DFT results

RbHgTlCl6 [P312, no. 149], neutral Tl self-interstitial (Tl_i), 27-atom host supercell
functional: r2SCAN+D3(BJ)-ATM
calculated largest spacing between adjacent energy levels near the Fermi level: 2.068 eV
calculated electronic gap between occupied and empty levels: 0.000 eV